Computed values

[SCAN+rVV10] monoclinic Al1 B2 N3 (space group Cm), -3% strain along the [100] axis, no transverse cell relaxation: E_strained − E_unstrained = 7.118 meV atom⁻¹, applied uniaxial stress (σ > 0 for tension) = -8.629 GPa